Relaxed structures from a DFT study of Nb on Ta's site at the 1/2⟨111⟩ 71° mixed dislocation in Ta (Im-3m)

They can include metastable forms and reference structures, such as a clean host or a free molecule. Learned potentials proposed many of the starting structures, and made any amorphous part.

The defect in the dipole's cell (NbTa413), relaxed in PBEsol with the first 231 atoms held:
414
Lattice="30.8487 0 -0.4737 1.2608 27.9065 0.4453 0 0 8.5265" pbc="T T T"
Ta 14.874 15.332 0.028
Ta 7.152 10.682 0.148
Ta 10.999 13.112 0.087
Ta 7.092 15.407 0.147
Ta 19.155 22.257 0.098
Ta 10.897 8.396 0.165
Ta 3.28 12.8 0.208
Ta 23.549 24.294 0.231
Ta 4.018 3.467 0.433
Ta 8.194 5.916 0.442
Ta 27.9 21.998 0.473
Ta 8.321 1.388 0.553
Ta 12.544 3.618 0.685
Ta 25.194 19.517 0.75
Ta 13.573 13.009 0.996
Ta 13.613 17.757 0.997
Ta 17.624 19.985 0.979
Ta 9.647 20.142 1.04
Ta 5.534 22.376 1.026
Ta 13.698 22.417 1.038
Ta 1.227 24.447 0.955
Ta 9.606 24.735 1.019
Ta 5.402 26.893 0.951
Ta 6.077 8.172 1.098
Ta 9.707 10.812 1.052
Ta 5.829 12.969 1.112
Ta 9.69 15.467 1.05
Ta 5.74 17.719 1.105
Ta 21.946 22.139 1.067
Ta 17.883 24.565 1.094
Ta 13.751 26.983 1.077
Ta 1.963 15.114 1.179
Ta 1.703 19.909 1.154
Ta 26.382 24.253 1.28
Ta 2.677 1.157 1.415
Ta 6.875 3.611 1.431
Ta 30.835 22.162 1.491
Ta 11.108 1.388 1.567
Ta 11.217 5.923 1.664
Ta 31.465 17.425 1.678
Ta 27.564 19.526 1.82
Ta 8.526 8.387 1.937
Ta 16.213 17.662 1.913
Ta 20.225 19.872 1.871
Ta 4.061 24.584 1.924
Ta 8.203 26.988 1.936
Ta 12.26 10.707 1.957
Ta 8.401 13.1 2.016
Ta 12.291 15.434 1.957
Ta 8.356 17.796 2.011
Ta 4.319 20.026 2.043
Ta 12.322 20.127 1.968
Ta 16.417 22.349 1.992
Ta 8.263 22.433 1.974
Ta 12.353 24.729 1.994
Ta 4.626 10.489 2.079
Ta 4.515 15.278 2.082
Ta 24.877 21.99 2.094
Ta 20.705 24.43 2.068
Ta 16.543 26.885 2.065
Ta 5.258 5.752 2.266
Ta 29.218 24.302 2.327
Ta 5.515 1.293 2.397
Ta 9.711 3.66 2.478
Ta 13.907 1.295 2.568
Ta 22.75 19.713 2.738
Ta 30.013 19.743 2.659
Ta 2.568 26.757 2.815
Ta 10.998 13.112 2.929
Ta 14.874 15.332 2.871
Ta 10.988 17.809 2.925
Ta 14.983 20.069 2.899
Ta 2.786 22.284 2.927
Ta 19.155 22.257 2.94
Ta 10.982 22.448 2.926
Ta 6.848 24.683 2.892
Ta 10.978 27.022 2.926
Ta 10.897 8.396 3.007
Ta 7.152 10.682 2.99
Ta 7.092 15.407 2.989
Ta 3.157 17.596 3.046
Ta 6.974 20.103 2.959
Ta 15.106 24.668 2.965
Ta 3.28 12.8 3.051
Ta 23.549 24.294 3.073
Ta 4.018 3.467 3.275
Ta 8.194 5.916 3.284
Ta 27.9 21.998 3.315
Ta 8.321 1.388 3.396
Ta 12.544 3.618 3.527
Ta 25.193 19.517 3.592
Ta 13.573 13.009 3.838
Ta 13.613 17.757 3.839
Ta 17.624 19.985 3.821
Ta 1.227 24.447 3.798
Ta 5.402 26.893 3.793
Ta 6.078 8.172 3.94
Ta 9.707 10.812 3.894
Ta 9.69 15.466 3.893
Ta 5.74 17.719 3.947
Ta 9.647 20.142 3.882
Ta 21.946 22.139 3.909
Ta 5.534 22.376 3.869
Ta 13.698 22.417 3.88
Ta 17.883 24.565 3.937
Ta 9.606 24.735 3.861
Ta 13.751 26.983 3.919
Ta 5.829 12.969 3.954
Ta 1.963 15.114 4.021
Ta 1.703 19.909 3.996
Ta 26.382 24.253 4.122
Ta 2.677 1.157 4.257
Ta 6.875 3.611 4.273
Ta 30.835 22.162 4.333
Ta 11.108 1.388 4.409
Ta 11.216 5.923 4.506
Ta 31.465 17.425 4.52
Ta 27.564 19.526 4.662
Ta 20.225 19.872 4.714
Ta 8.527 8.387 4.779
Ta 12.26 10.707 4.799
Ta 12.291 15.434 4.799
Ta 16.213 17.662 4.755
Ta 12.322 20.127 4.81
Ta 16.417 22.349 4.834
Ta 8.263 22.433 4.816
Ta 4.061 24.584 4.767
Ta 12.353 24.729 4.836
Ta 8.203 26.988 4.778
Ta 4.626 10.489 4.921
Ta 8.401 13.1 4.858
Ta 4.515 15.278 4.924
Ta 8.356 17.796 4.853
Ta 4.319 20.026 4.885
Ta 24.877 21.99 4.937
Ta 20.705 24.43 4.911
Ta 16.543 26.885 4.907
Ta 5.258 5.752 5.108
Ta 5.515 1.293 5.239
Ta 29.218 24.302 5.169
Ta 9.711 3.66 5.32
Ta 13.907 1.295 5.41
Ta 30.013 19.743 5.501
Ta 22.75 19.713 5.581
Ta 14.874 15.332 5.713
Ta 14.984 20.069 5.741
Ta 6.848 24.683 5.734
Ta 2.568 26.757 5.657
Ta 10.897 8.396 5.849
Ta 7.152 10.682 5.833
Ta 10.999 13.113 5.771
Ta 7.092 15.407 5.831
Ta 10.988 17.809 5.767
Ta 6.974 20.103 5.801
Ta 2.786 22.284 5.769
Ta 19.155 22.257 5.782
Ta 10.982 22.448 5.768
Ta 15.106 24.668 5.807
Ta 10.978 27.022 5.768
Ta 3.28 12.8 5.893
Ta 3.157 17.596 5.889
Ta 23.549 24.295 5.915
Ta 4.018 3.467 6.117
Ta 8.194 5.916 6.127
Ta 8.321 1.388 6.238
Ta 27.899 21.998 6.158
Ta 12.544 3.618 6.369
Ta 25.194 19.517 6.434
Ta 1.227 24.447 6.64
Ta 5.402 26.893 6.635
Ta 9.707 10.812 6.736
Ta 13.573 13.009 6.68
Ta 9.69 15.467 6.735
Ta 13.613 17.757 6.681
Ta 17.624 19.985 6.663
Ta 9.647 20.142 6.724
Ta 5.534 22.376 6.711
Ta 13.698 22.417 6.722
Ta 9.606 24.735 6.703
Ta 6.077 8.172 6.782
Ta 5.829 12.969 6.796
Ta 5.74 17.719 6.789
Ta 1.703 19.909 6.838
Ta 21.946 22.139 6.751
Ta 17.883 24.565 6.779
Ta 13.751 26.983 6.761
Ta 1.963 15.114 6.864
Ta 26.382 24.253 6.964
Ta 2.677 1.157 7.099
Ta 6.875 3.611 7.115
Ta 30.835 22.162 7.175
Ta 11.108 1.388 7.251
Ta 11.217 5.923 7.347
Ta 31.465 17.425 7.362
Ta 27.564 19.526 7.504
Ta 8.527 8.387 7.621
Ta 12.26 10.707 7.641
Ta 12.291 15.434 7.642
Ta 16.213 17.662 7.598
Ta 20.225 19.872 7.555
Ta 4.061 24.584 7.609
Ta 8.203 26.988 7.62
Ta 8.401 13.1 7.7
Ta 8.356 17.796 7.695
Ta 4.319 20.026 7.727
Ta 12.322 20.127 7.653
Ta 16.417 22.349 7.676
Ta 8.263 22.433 7.659
Ta 12.353 24.729 7.678
Ta 16.543 26.885 7.75
Ta 4.626 10.49 7.763
Ta 4.515 15.278 7.767
Ta 24.877 21.99 7.778
Ta 20.705 24.43 7.752
Ta 5.258 5.752 7.95
Ta 29.218 24.303 8.01
Ta 5.515 1.293 8.081
Ta 9.712 3.66 8.162
Ta 13.907 1.295 8.252
Ta 30.014 19.743 8.343
Ta 22.751 19.713 8.422
Ta 2.568 26.757 8.5
Ta 10.988 17.809 8.61
Ta 6.974 20.103 8.643
Ta 14.983 20.069 8.584
Ta 2.786 22.284 8.612
Ta 10.982 22.448 8.611
Ta 6.848 24.683 8.577
Ta 15.106 24.668 8.65
Ta 10.978 27.022 8.611
Ta 3.157 17.596 8.731
Ta 22.342 0.929 -0.163
Ta 18.209 3.347 -0.18
Ta 30.353 10.195 -0.191
Ta 30.263 14.944 -0.198
Ta 26.487 3.178 -0.104
Ta 22.397 5.498 -0.129
Ta 30.559 5.538 -0.113
Ta 26.443 7.771 -0.131
Ta 18.469 7.927 -0.063
Ta 22.48 10.154 -0.089
Ta 26.401 12.446 -0.136
Ta 22.519 14.903 -0.083
Ta 30.692 1.02 -0.036
Ta 14.781 10.532 0.032
Ta 18.659 12.713 -0.027
Ta 3.54 8.005 0.233
Ta 19.363 26.751 0.204
Ta 27.772 26.525 0.362
Ta 16.731 1.161 0.71
Ta 25.115 0.891 0.831
Ta 20.987 3.245 0.791
Ta 25.11 5.467 0.835
Ta 16.937 5.655 0.818
Ta 29.118 7.811 0.797
Ta 25.103 10.102 0.837
Ta 29 12.507 0.768
Ta 25.093 14.801 0.828
Ta 28.94 17.23 0.766
Ta 29.246 3.23 0.864
Ta 21.112 7.844 0.863
Ta 17.311 10.373 0.935
Ta 21.218 12.579 0.885
Ta 17.432 15.199 0.94
Ta 21.31 17.379 0.882
Ta 13.341 8.198 1.018
Ta 2.087 10.318 1.183
Ta 22.186 26.616 1.189
Ta 2.459 5.63 1.302
Ta 30.578 26.621 1.36
Ta 19.55 1.026 1.69
Ta 15.388 3.482 1.689
Ta 27.737 10.119 1.744
Ta 27.69 14.812 1.741
Ta 27.89 0.926 1.821
Ta 23.742 3.181 1.762
Ta 27.831 5.477 1.782
Ta 19.673 5.563 1.764
Ta 23.772 7.785 1.795
Ta 19.877 10.249 1.843
Ta 23.803 12.48 1.799
Ta 19.973 15.05 1.849
Ta 23.832 17.205 1.799
Ta 15.868 8.04 1.885
Ta 16.118 12.861 1.907
Ta 0.728 12.635 2.148
Ta 0.926 7.888 2.186
Ta 24.985 26.524 2.19
Ta 1.184 3.33 2.306
Ta 30.263 14.944 2.644
Ta 22.342 0.93 2.679
Ta 26.486 3.18 2.739
Ta 18.21 3.347 2.663
Ta 22.39 5.485 2.709
Ta 30.559 5.538 2.729
Ta 14.148 5.773 2.69
Ta 26.458 7.771 2.706
Ta 22.475 10.166 2.749
Ta 30.352 10.194 2.651
Ta 26.401 12.444 2.708
Ta 26.385 17.1 2.705
Ta 30.691 1.021 2.806
Ta 18.472 7.927 2.78
Ta 18.66 12.712 2.815
Ta 22.519 14.902 2.759
Ta 18.78 17.539 2.821
Ta 14.782 10.532 2.874
Ta 19.363 26.751 3.046
Ta 3.541 8.005 3.075
Ta 27.772 26.525 3.204
Ta 16.731 1.161 3.552
Ta 20.986 3.242 3.635
Ta 29.12 7.811 3.641
Ta 29 12.506 3.61
Ta 28.94 17.231 3.608
Ta 25.115 0.892 3.673
Ta 29.245 3.231 3.707
Ta 25.107 5.472 3.676
Ta 16.939 5.656 3.66
Ta 21.121 7.843 3.703
Ta 25.099 10.096 3.677
Ta 21.217 12.582 3.728
Ta 25.093 14.799 3.67
Ta 21.31 17.379 3.724
Ta 17.313 10.372 3.778
Ta 17.432 15.199 3.782
Ta 13.34 8.198 3.86
Ta 2.086 10.318 4.025
Ta 22.187 26.617 4.031
Ta 2.458 5.63 4.145
Ta 30.578 26.62 4.202
Ta 19.55 1.027 4.533
Ta 15.388 3.482 4.531
Ta 23.74 3.187 4.605
Ta 27.827 5.481 4.624
Ta 19.679 5.564 4.607
Nb 23.771 7.785 4.63
Ta 27.732 10.115 4.587
Ta 23.801 12.476 4.642
Ta 27.691 14.813 4.583
Ta 23.831 17.205 4.641
Ta 27.89 0.925 4.663
Ta 15.867 8.04 4.728
Ta 19.883 10.248 4.686
Ta 16.119 12.861 4.749
Ta 19.973 15.05 4.691
Ta 0.925 7.888 5.029
Ta 0.728 12.636 4.99
Ta 24.985 26.524 5.032
Ta 1.184 3.33 5.148
Ta 22.343 0.93 5.521
Ta 18.21 3.348 5.504
Ta 14.148 5.772 5.533
Ta 30.351 10.194 5.493
Ta 26.403 12.448 5.547
Ta 30.263 14.944 5.487
Ta 26.385 17.1 5.547
Ta 30.691 1.021 5.648
Ta 26.488 3.176 5.579
Ta 22.402 5.505 5.557
Ta 30.558 5.538 5.571
Ta 26.435 7.771 5.555
Ta 18.466 7.927 5.619
Ta 22.484 10.149 5.598
Ta 22.519 14.902 5.602
Ta 14.782 10.532 5.716
Ta 18.66 12.712 5.658
Ta 18.78 17.539 5.663
Ta 3.54 8.005 5.918
Ta 19.362 26.75 5.888
Ta 27.772 26.525 6.046
Ta 16.731 1.161 6.394
Ta 25.115 0.891 6.515
Ta 20.989 3.247 6.474
Ta 29.245 3.23 6.549
Ta 25.118 5.454 6.524
Ta 16.938 5.655 6.502
Ta 29.115 7.81 6.48
Ta 25.109 10.114 6.525
Ta 29 12.506 6.452
Ta 25.094 14.8 6.512
Ta 28.94 17.231 6.45
Ta 21.098 7.844 6.552
Ta 17.312 10.372 6.619
Ta 21.219 12.578 6.568
Ta 17.432 15.199 6.625
Ta 21.31 17.379 6.567
Ta 13.341 8.198 6.702
Ta 2.086 10.318 6.867
Ta 22.186 26.617 6.873
Ta 2.458 5.63 6.987
Ta 30.578 26.621 7.044
Ta 19.551 1.028 7.376
Ta 23.738 3.181 7.448
Ta 15.388 3.482 7.373
Ta 19.675 5.561 7.45
Ta 27.738 10.116 7.43
Ta 27.691 14.813 7.426
Ta 27.891 0.924 7.506
Ta 27.833 5.48 7.467
Ta 23.771 7.785 7.466
Ta 19.878 10.252 7.529
Ta 23.799 12.481 7.485
Ta 19.973 15.049 7.534
Ta 23.832 17.204 7.483
Ta 15.867 8.04 7.571
Ta 16.119 12.861 7.591
Ta 0.728 12.636 7.832
Ta 0.924 7.888 7.871
Ta 24.985 26.524 7.874
Ta 1.184 3.33 7.99
Ta 14.147 5.772 8.375
Ta 26.385 17.101 8.389
Ta 18.78 17.538 8.505

The defect in the perfect supercell (NbTa215), relaxed in PBEsol with the first 36 atoms held:
216
Lattice="21.4369 0 -0.9474 12.0583 20.8855 0 0 0 8.5265" pbc="T T T"
Ta 8.039 9.283 0
Ta 12.058 11.603 0
Ta 24.117 13.924 0
Ta 20.097 16.244 0
Ta 10.719 9.283 0.947
Ta 6.699 11.603 0.947
Ta 18.757 13.924 0.947
Ta 22.777 16.244 0.947
Ta 9.379 6.962 1.895
Ta 9.379 11.603 1.895
Ta 21.437 13.924 1.895
Ta 21.437 18.565 1.895
Ta 8.039 9.283 2.842
Ta 12.058 11.603 2.842
Ta 24.117 13.924 2.842
Ta 20.097 16.244 2.842
Ta 10.719 9.283 3.79
Ta 6.699 11.603 3.79
Ta 18.757 13.924 3.79
Ta 22.777 16.244 3.79
Ta 9.379 6.962 4.737
Ta 9.379 11.603 4.737
Ta 21.437 13.924 4.737
Ta 21.437 18.565 4.737
Ta 8.039 9.283 5.684
Ta 12.058 11.603 5.684
Ta 24.117 13.924 5.684
Ta 20.097 16.244 5.684
Ta 10.719 9.283 6.632
Ta 6.699 11.603 6.632
Ta 18.757 13.924 6.632
Ta 22.777 16.244 6.632
Ta 9.379 6.962 7.579
Ta 9.379 11.603 7.579
Ta 21.437 13.924 7.579
Ta 21.437 18.565 7.579
Ta 21.433 0.007 -0.945
Ta 8.039 0 0
Ta 16.081 0.002 0
Ta 4.022 2.321 0.001
Ta 12.058 2.321 0
Nb 20.097 2.32 0
Ta 8.039 4.642 0
Ta 16.081 4.64 0
Ta 24.113 4.64 0
Ta 4.019 6.961 0
Ta 12.059 6.962 0
Ta 20.097 6.959 0
Ta 16.078 9.283 0
Ta 24.117 9.282 0
Ta 20.097 11.604 0
Ta 8.039 13.924 0
Ta 16.078 13.924 0
Ta 12.058 16.245 0
Ta 28.136 16.245 0
Ta 16.078 18.566 0
Ta 24.116 18.565 0
Ta 2.677 0.002 0.947
Ta 10.719 0 0.947
Ta 18.762 0.008 0.943
Ta 6.7 2.321 0.947
Ta 14.736 2.321 0.946
Ta 22.769 2.32 0.945
Ta 10.719 4.642 0.947
Ta 18.762 4.634 0.944
Ta 6.7 6.962 0.947
Ta 14.738 6.961 0.947
Ta 22.778 6.964 0.946
Ta 18.758 9.282 0.947
Ta 14.738 11.603 0.947
Ta 22.777 11.603 0.947
Ta 10.718 13.924 0.948
Ta 26.796 13.924 0.947
Ta 14.738 16.244 0.947
Ta 10.719 18.569 0.947
Ta 18.757 18.565 0.947
Ta 26.796 18.566 0.946
Ta 5.359 0 1.894
Ta 13.398 0.001 1.895
Ta 9.379 2.321 1.895
Ta 17.406 2.32 1.903
Ta 5.359 4.641 1.894
Ta 13.399 4.641 1.895
Ta 21.443 4.651 1.904
Ta 17.419 6.96 1.893
Ta 5.359 9.282 1.895
Ta 13.398 9.282 1.895
Ta 21.437 9.282 1.895
Ta 17.418 11.603 1.895
Ta 25.456 11.603 1.895
Ta 13.398 13.924 1.895
Ta 9.379 16.245 1.894
Ta 17.417 16.245 1.894
Ta 25.457 16.244 1.895
Ta 13.399 18.563 1.894
Ta 29.477 18.568 1.892
Ta 8.039 0 2.842
Ta 16.077 -0.002 2.843
Ta 4.017 2.321 2.84
Ta 12.058 2.321 2.843
Ta 20.097 2.321 2.836
Ta 8.039 4.641 2.842
Ta 16.077 4.644 2.842
Ta 4.019 6.962 2.842
Ta 12.059 6.962 2.842
Ta 20.096 6.964 2.842
Ta 16.078 9.282 2.842
Ta 24.117 9.283 2.843
Ta 20.097 11.603 2.842
Ta 8.039 13.924 2.842
Ta 16.078 13.924 2.842
Ta 12.059 16.245 2.842
Ta 28.137 16.245 2.842
Ta 16.077 18.565 2.843
Ta 24.117 18.565 2.842
Ta 12.064 20.876 2.851
Ta 2.682 0.001 3.79
Ta 10.718 0 3.789
Ta 18.759 0.003 3.784
Ta 6.698 2.321 3.789
Ta 14.738 2.321 3.79
Ta 22.775 2.321 3.784
Ta 2.682 4.641 3.79
Ta 10.718 4.642 3.789
Ta 18.759 4.64 3.784
Ta 6.699 6.962 3.789
Ta 14.738 6.963 3.789
Ta 22.777 6.961 3.79
Ta 18.757 9.283 3.789
Ta 14.738 11.603 3.789
Ta 22.777 11.604 3.79
Ta 10.719 13.924 3.789
Ta 26.797 13.924 3.789
Ta 14.738 16.244 3.79
Ta 10.717 18.564 3.79
Ta 18.757 18.565 3.789
Ta 26.796 18.564 3.789
Ta 5.36 0 4.736
Ta 13.397 -0.001 4.737
Ta 9.379 2.321 4.737
Ta 17.42 2.321 4.741
Ta 5.36 4.642 4.737
Ta 13.398 4.642 4.737
Ta 21.436 4.639 4.742
Ta 17.418 6.962 4.736
Ta 5.359 9.283 4.737
Ta 13.398 9.283 4.737
Ta 21.437 9.283 4.737
Ta 17.418 11.604 4.737
Ta 25.456 11.603 4.737
Ta 13.398 13.923 4.737
Ta 9.379 16.244 4.736
Ta 17.418 16.244 4.737
Ta 25.456 16.244 4.737
Ta 13.398 18.565 4.737
Ta 29.476 18.566 4.736
Ta -0.001 0.002 5.689
Ta 8.04 0 5.684
Ta 16.076 0.001 5.684
Ta 4.019 2.321 5.683
Ta 12.059 2.321 5.684
Ta 20.097 2.321 5.69
Ta 8.04 4.642 5.684
Ta 16.075 4.641 5.683
Ta 4.02 6.963 5.685
Ta 12.059 6.962 5.685
Ta 20.099 6.964 5.683
Ta 16.078 9.283 5.684
Ta 24.116 9.282 5.684
Ta 20.097 11.603 5.684
Ta 8.039 13.923 5.684
Ta 16.077 13.925 5.685
Ta 12.058 16.244 5.685
Ta 28.136 16.244 5.684
Ta 16.078 18.564 5.685
Ta 24.117 18.565 5.684
Ta 2.68 -0.002 6.631
Ta 10.719 0 6.632
Ta 6.7 2.321 6.631
Ta 14.74 2.321 6.633
Ta 2.68 4.643 6.631
Ta 10.719 4.641 6.632
Ta 18.752 4.651 6.622
Ta 6.699 6.962 6.632
Ta 14.739 6.962 6.631
Ta 22.776 6.96 6.634
Ta 18.758 9.282 6.631
Ta 14.738 11.603 6.632
Ta 22.777 11.603 6.632
Ta 10.718 13.924 6.632
Ta 26.797 13.924 6.632
Ta 14.737 16.245 6.632
Ta 10.72 18.564 6.631
Ta 18.757 18.565 6.632
Ta 26.797 18.565 6.631
Ta 30.81 20.876 6.622
Ta 5.359 0.001 7.579
Ta 13.399 0 7.579
Ta 1.351 2.321 7.57
Ta 9.379 2.321 7.579
Ta 17.425 2.321 7.581
Ta 5.359 4.641 7.579
Ta 13.399 4.641 7.579
Ta 21.432 4.633 7.583
Ta 17.417 6.964 7.58
Ta 5.359 9.283 7.579
Ta 13.399 9.282 7.579
Ta 21.437 9.282 7.58
Ta 17.418 11.603 7.579
Ta 25.457 11.603 7.579
Ta 13.398 13.924 7.579
Ta 9.379 16.245 7.578
Ta 17.417 16.245 7.579
Ta 25.457 16.245 7.579
Ta 13.397 18.567 7.581
Ta 29.475 18.564 7.579
